Computed values

B3LYP-D4/C-PCM gives H2O2-induced Si–C bond oxidation in aqueous medium for a cluster mimicking low-k SiOC:H (SiF3-CH3) (3 further explicit waters, etchant at 1 mol/L, multistep oxidation) (remark: this method missed its lab check) a Gibbs energy rise at 25 °C (between the two points that set ωB97M-V's barrier) of 116.8 kJ/mol.
B3LYP-D4/C-PCM predicts that the aqueous cleavage of the Si-Si bond of SiH2-SiH2 in the ring SiH2(SiH2)4 (a cluster model of amorphous silicon) by F⁻ (3 further explicit waters, etchant at 1 mol/L, associative path) (remark: this method missed its lab check) has a Gibbs energy rise at 25 °C (between the two points that set ωB97M-V's barrier) of 102.8 kJ/mol.
B3LYP-D4/C-PCM gives the aqueous cleavage of the Si-O bond of Si(OSiH3)2(CH3)-OSiH3 (a cluster model of a low-k organosilicate) by NH2OH (by its O) (3 further explicit waters, etchant at 1 mol/L, associative path) (remark: this method missed its lab check) a Gibbs energy rise at 25 °C (between the two points that set ωB97M-V's barrier) of 99.5 kJ/mol.
B3LYP-D4/C-PCM predicts that the aqueous cleavage of the B-O bond of B(OH)2-OSi(OH)3 (a cluster model of borosilicate glass) by HF with HCl (3 further explicit waters, etchant at 1 mol/L, its parts already together, associative path) (remark: this method missed its lab check) has a Gibbs energy rise at 25 °C (between the two points that set ωB97M-V's barrier) of 30.1 kJ/mol.
B3LYP-D4/C-PCM predicts that the aqueous cleavage of the Sb-O bond of Sb(OH)2-OSb(OH)2 (a cluster model of the native oxide of a III-V compound of Sb) by acid hydrolysis with H3O⁺ (3 further explicit waters, etchant at 1 mol/L, associative path) (remark: this method missed its lab check; probably too high, as the hydronium must stay beside the bond) has a Gibbs energy rise at 25 °C (between the two points that set ωB97M-V's barrier) of 4.1 kJ/mol.
B3LYP-D4/C-PCM predicts that the aqueous cleavage of the Si-O bond of Si(OSi(OH)3)2(OH)-OSi(OH)3 (a cluster model of SiO2) by F⁻ (3 further explicit waters, etchant at 1 mol/L, associative path) (remark: this method missed its lab check) has a Gibbs energy rise at 25 °C (between the two points that set ωB97M-V's barrier) of 69.0 kJ/mol.
B3LYP-D4/C-PCM predicts that the aqueous reaction in which a water molecule cleaves the B-O bond of BF2-OSi(OH)3 (model cluster for borosilicate glass) (3 further explicit waters, in pure water, associative path) (remark: this method missed its lab check) has a Gibbs energy rise at 25 °C (between the two points that set ωB97M-V's barrier) of 48.9 kJ/mol.
B3LYP-D4/C-PCM gives the aqueous cleavage of the Si-O bond of Si(CH3)3-OSi(OH)3 (a cluster model of a silylated oxide or low-k film) by acetic acid (3 further explicit waters, etchant at 1 mol/L, associative path) (remark: this method missed its lab check) a Gibbs energy rise at 25 °C (between the two points that set ωB97M-V's barrier) of 120.6 kJ/mol.
B3LYP-D4/C-PCM gives rupture of the silicon–oxygen bond of the low-k organosilicate model compound Si(OSiH3)2(CH3)-OSiH3 by the OH⁻ anion in an aqueous medium (3 further explicit waters, etchant at 1 mol/L, associative path) (remark: this method missed its lab check) a Gibbs energy rise at 25 °C (between the two points that set ωB97M-V's barrier) of 73.2 kJ/mol.
B3LYP-D4/C-PCM predicts that the aqueous cleavage of the Al-N bond of [Al(OH)3-NH2]⁻ (a cluster model of AlN in an alkali) by acid hydrolysis with H3O⁺ (3 further explicit waters, etchant at 1 mol/L, hydrolysis) (remark: this method missed its lab check; the metal has fewer neighbors than in many solids, so may react far more easily than its film; the metal may hold too few waters; ωB97M-V's barriers on metals are below measured ones) has a Gibbs energy rise at 25 °C (between the two points that set ωB97M-V's barrier) of 25.3 kJ/mol.
B3LYP-D4/C-PCM predicts that the SiH3–OSiH3 + H2O reaction in aqueous solution (Si–O cleavage, cluster model of hydrogen silsesquioxane) (3 further explicit waters, in pure water, associative path) (remark: this method missed its lab check) has a Gibbs energy rise at 25 °C (between the two points that set ωB97M-V's barrier) of 95.1 kJ/mol.
B3LYP-D4/C-PCM predicts that the aqueous oxidation of the Si-Si bond of SiH2(SiH3)-SiH3 (a cluster model of silicon) by H2O2 with F⁻ (3 further explicit waters, etchant at 1 mol/L, its parts already together, multistep oxidation) (remark: this method missed its lab check) has a Gibbs energy rise at 25 °C (between the two points that set ωB97M-V's barrier) of 99.4 kJ/mol.